1. amorphous InGaZnO4 of low density (4.75 g/cm³), metal with a share of the trapped electrons at interstitial H (charge -1; with two electrons trapped on metals): r2SCAN ΔSCF (remark: not checked against measurements; a learned potential made the glass; some sites may ionize in a larger cell; some sites include a lasting rearrangement of the glass; most sites are probably less stable than at charge +1) dispersion (1 s.d.) of indium 3d core-level shifts among the 32 such sites occupied by indium 0.34 eV
2. decomposition of adsorbed Ti(NH₂)I₃ to adsorbed TiI₃ and adsorbed NH₂ on N/Ti-terminated TiN(100): rev-vdW-DF2 (remark: this method puts whole depositions too far uphill) ΔE of reaction with adsorbates at infinite separation 1.54 eV
3. 4H-SiC in P63mc, P on C's site next to interstitial H, 4H polytype, charge 0, Cs symmetry: HSE06 at r2SCAN's lattice shortest H–Si bond length at the defect 1.544 Å
4. GaN in F-43m, shifted antiphase boundary on (110): r2SCAN dilatation normal to the fault plane 0.261 Å
5. cleavage of the Si–N bond by HF in water for the Si(CH₃)(NH₂)₂-NHSiH₃ cluster model of SiCN, 3 further explicit waters, etchant at 1 mol/L, associative path: ωB97M-V/C-PCM//B3LYP-D4 (remark: this method missed its lab check; in ωB97M-V/SMD it lies below a neighboring minimum, so is no barrier from that side) free energy of the fifth transition state (hydrogen transfer) with respect to the isolated reactants at 25 °C 4.3 kJ mol⁻¹
6. TiF₄ adsorbed on the Ir(111)(2×2)-O surface with O in fcc hollows at 1/4 ML, coverage 0.98 per nm², intact: r2SCAN+rVV10 (remark: partly dissociated, with a bond stretched by over 18%; a bond of the surface opens) length of the shortest adsorbate-to-surface F-Ir bond 2.06 Å, length of the shortest adsorbate-to-surface Ti-O bond 1.77 Å, largest change in titanium-fluorine bond length on adsorption 0.330 Å
7. gas-phase DEA reaction RuH₂ + e⁻ → RuH⁻ + H: r2SCAN-D4//ωB97X-D3(BJ) (remark: not checked against measurements) thermochemical reaction threshold ΔE(0 K) 1.94 eV
8. orthorhombic Rh3 Si2 Y1 in Imma, no. 74, r2SCAN structure, axes c < a < b: r2SCAN + Boltzmann transport with a constant relaxation time (remark: this method missed its lab check on Hall coefficients for a constant mean free path; a component's sign depends on the scattering that is assumed; so anisotropic that a polycrystal's value can lie far from the mean) ordinary RH (B ∥ a, B → 0, 295 K) 12.1 ×10⁻¹⁰ m³/C, low-field ordinary Hall constant at 295 K for a field applied along the b direction (positive if hole-like) 26.6 ×10⁻¹⁰ m³/C, 295 K low-field ordinary Hall coefficient (B along c, electrons negative, holes positive) 32.7 ×10⁻¹⁰ m³/C, ordinary RH at 295 K (low-field limit, directional average, negative if electron-like) 23.8 ×10⁻¹⁰ m³/C
9. bare Cu(111) surface, bis(cyclopentadienyl)ruthenium adsorbed on a full inhibitor layer of butanethiol (bound by BuSH → C4H9S* + ½ H2; 6.1 per nm²), 1.48 nm² cell: r2SCAN+rVV10 closest H···H contact between the adsorbed molecule and the inhibitor layer 2.20 Å, h(Ru) of the precursor above the uppermost heavy atom of the unperturbed layer 4.0 Å, adsorbate net charge from Bader analysis 0.00 e
10. adsorbed SiCl₃I on the Si-terminated (011) surface of MnP-type RhSi (axis convention b < a < c): rev-vdW-DF2 d(I_ads–Rh_surf), shortest 2.89 Å, length of the longest Cl-Si bond within the adsorbed species 2.06 Å, internal Si-I bond length of the adsorbate 2.50 Å
11. amorphous oxide with a metal composition of In:Ga:Zn = 1:3:2, O atom (bonded to 1 In, 1 Ga and 2 Zn; 3.34 Å from the defect) at an O vacancy (charge 0; the missing O was bonded to 1 In, 1 Ga and 1 Zn; nearest metals Ga at 1.4 Å, Zn at 1.6 Å, In at 2.4 Å, Ga at 3.1 Å and In at 3.4 Å): r2SCAN (remark: such values missed their lab check; a learned potential made the glass) NQCC C_Q for ¹⁷O -2.54 MHz, electric field gradient asymmetry parameter 0.49
12. CCHO on the (321) surface of molybdenum: rev-vdW-DF2 (remark: this method missed its lab check) E_f [CH₄(g)/H₂O(g)/H₂(g) reference] 0.77 eV
13. first transition state in the aqueous cleavage of the Si-H bond of Si(GeH3)(SiH3)2-H (a cluster model of SiGe) by HF, 3 further explicit waters, etchant at 1 mol/L, associative path; at this point: Si-F forms and 2 H transfers: B3LYP-D4/C-PCM internuclear distance of the scissile Si–H bond to the leaving group 1.488 Å, imaginary frequency magnitude 475 1/cm, internuclear distance of the nascent Si–F bond 1.903 Å, angle between the forming bond and the leaving-group bond 87 deg
14. extra Sb atom in organosilicate glass (SiCOH) with one methyl group to each Si, mean over cells' lowest sites: DD-PBE0 on r2SCAN geometries (remark: not checked against measurements; the glass is a bond-switching model) E(2+/+) - E_VBM 2.29 eV, E(+/0) - E_VBM 4.30 eV, E(0/-) - E_VBM 6.76 eV
15. wurtzite AlN with Mg on 25% of the cation sites and Zr on 25% of the cation sites, with the dopants filling adjacent basal planes in turn, stress-free, Al24Mg12Zr12N48 cell: HSE06 (remark: not checked against measurements) cell parameter a 3.277 Å, c-axis lattice parameter 5.240 Å
16. gaseous Ti(OMe)⁺, triplet, cation of: methoxotitanium: B2GP-PLYP-D3(BJ)//ωB97X-D3(BJ) (remark: the singlet is spin-contaminated, so the true gap is probably about twice this) singlet–triplet electronic energy gap (ES − ET) 0.45 eV
17. HCl adsorbed on H-terminated Ge(111), with one H on each top Ge atom, coverage 0.80 per nm², intact: r2SCAN+rVV10 adsorbate charge state from Bader charge analysis (net charge, electron gain negative) -0.03 e, adsorption-induced vacuum level shift 0.28 eV
18. polar o-HfO₂ with 6.25% of the cations replaced by Ti, (001) film at -2% biaxial strain, one quasi-random Hf30Ti2O64 cell, single domain, axis 1 the long one and 3 along the polarization as counted from fluorite: r2SCAN (remark: not checked against measurements) e33 -0.64 C/m², e31 -1.33 C/m², e32 -1.62 C/m², e15 -0.15 C/m², e24 0.83 C/m²
19. free-standing (111) slab of polar orthorhombic (Pca21) HfO₂ with 5 cation layers, polar axis c, with 2 H2O taken up on each face per 45 Å² cell: r2SCAN+rVV10 (remark: not checked against measurements) interlayer spacing between cation layers 1 and 2 (numbered from the positively polarized surface) 3.003 Å, interlayer spacing between cation layers 2 and 3 (numbered from the positively polarized surface) 2.967 Å, interlayer spacing between cation layers 3 and 4 (numbered from the positively polarized surface) 2.965 Å, interlayer spacing between cation layers 4 and 5 (numbered from the positively polarized surface) 2.966 Å
20. In adatom on free-standing single-layer 1H-MoS₂ containing three empty S columns about one ring: rev-vdW-DF2 on r2SCAN+rVV10 geometries (remark: the same calculation in r2SCAN+rVV10 missed its lab check) Eb at the lowest-energy site, relative to the free atom (positive = bound) 3.40 eV, saddle-point energy for passing through, measured from the free-atom limit -0.97 eV, lowest-energy-site energy with respect to an adatom on the pristine monolayer -2.12 eV, energy change from an adatom on the pristine sheet to the transition state for crossing the sheet 0.30 eV
21. amorphous In-Ga oxide (In:Ga = 3:1), O atom (neighbours Ga at 1.81 Å (which has 3 O), Ga at 1.90 Å (5 O), In at 2.28 Å (6 O); 2.92 Å from the defect) at an O vacancy (charge +1; the missing O was bonded to 2 In and 1 Ga; nearest metals Ga at 2.0 Å, In at 2.3 Å, In at 2.4 Å, Ga at 2.9 Å and In at 3.5 Å): HSE06 on r2SCAN geometries (remark: not checked against measurements; a learned potential made the glass; it may ionize in a larger cell; this form is never the stable one in HSE06) ¹⁷O a_iso -41.8 MHz, smallest-magnitude principal value of the ¹⁷O hyperfine tensor -35.6 MHz, principal ¹⁷O hyperfine coupling constant of intermediate magnitude -35.9 MHz, principal ¹⁷O hyperfine coupling constant of largest magnitude -53.9 MHz
22. formation of the loosely bound complex SiF(NH₃)⁻ and a free F atom by DEA to SiF₂(NH₃) in the gas phase: ωB97M-V//ωB97X-D3(BJ) (remark: not checked against measurements) thermochemical reaction threshold ΔE(0 K) 6.32 eV
23. hexagonal vanadium disilicide (VSi₂) in P6₂22, no. 180, vanadium-on-Si antisite defect: PBEsol + defect scattering theory (remark: not checked against measurements; only the initial slope, as a whole at.% may add far less) Tr(Δρ0)/(3c) (c → 0) 56.3 μΩ cm per at.%
24. near-interface H_i at the GaN(0001)/pseudomorphic Al₀.₂₅Ga₀.₇₅N interface, 5.2 Å into the Al0.25Ga0.75N from interface 2, the N face, (000-1), of GaN against Al0.25Ga0.75N, bonded to 1 Ga + 1 N at charge +1, bonded to 3 Ga at charge -1: TASK (remark: one site in one model; the same calculation in HSE06 missed its lab check) (+1/-1) charge transition level above the VBM of GaN 2.32 eV